Calculations on Co1 Ge5 Pd2 Sb3 in P1 with DFT-r2SCAN yield a ⟨d_NN⟩ for Ge of 2.469 Å.